According to PET-OMAD-S (machine-learned potential), monoclinic In2B2PAs3 [Cm] has a formation energy of 0.16 eV per atom.
At the r²SCAN level, triclinic Ti2Nb4Ni9 [P-1] shows a formation energy of -0.17 eV per atom.
According to PET-MAD-S 1.6 (machine-learned potential), monoclinic Al5InN6 [P2/m] has a formation energy of -1.12 eV per atom.
According to PBEsol, rhombohedral Al6BAs7 [R3m] has a formation energy of -0.27 eV per atom.
At the PET-MAD-S 1.6 (machine-learned potential) level, orthorhombic NbW2Al6 [C222] shows a formation energy of -0.10 eV per atom.
At the PBEsol level, CuAlSTe [Ama2] (remark: doubtful: it relaxed to a cell whose proportions differ from the given one's by over 8%) shows a formation energy of -0.47 eV per atom.
At the r²SCAN level, monoclinic Hg2Cd4S2Te3Se [Cm] shows a formation energy of -0.49 eV per atom.
At the r²SCAN level, rhombohedral Ta2Cr3Fe [R-3m] (remark: doubtful) shows a formation energy of 0.05 eV per atom.
At the LDA level, SrCuOF [P4/nmm] (remark: doubtful: it includes the strain energy of another functional's geometry) shows a formation energy of -2.27 eV per atom.
At the LDA level, Ag2MgSnSTe3 [Cc] (remark: doubtful: it includes the strain energy of another functional's geometry) shows a formation energy of -0.30 eV per atom.
At the r²SCAN level, tetragonal Cd2GeSe4 [I-4] shows a formation energy of -0.56 eV per atom.
At the PBEsol level, rhombohedral NaDySSe [R3m] shows a formation energy of -1.74 eV per atom.
According to r²SCAN, CeYAu4In2 [P4/mmm] (remark: doubtful: it includes the strain energy of another functional's geometry) has a formation energy of -0.75 eV per atom.
According to MACE-MPA-0 (machine-learned potential), gamma-Cu3Sn [Fm-3m] has a formation energy of 0.06 eV per atom. As measured, Cu3Sn (ε) has a formation enthalpy of -30 kJ/mol.
According to MACE-MPA-0 (machine-learned potential), monoclinic Ca2Ru3O8 [C2/m] has a formation energy of -1.76 eV per atom.
According to r²SCAN, tetragonal Pt3HgIn2 [P4/mmm] has a formation energy of -0.31 eV per atom.